r2SCAN+rVV10 predicts that the reaction AlCl3 → AlCl2* + Cl* at a full inhibitor layer of aniline (bound by aniline → C6H6N* + ½ H2; 2.0 per nm²) on clean W(110) surface (1.48 nm² periodic slab model) has a transition-state Al–Cl distance (reacting atoms) of 3.07 Å, a transition-state Al–W distance (reacting atoms) of 2.57 Å and a transition-state Cl–W distance (reacting atoms) of 2.49 Å.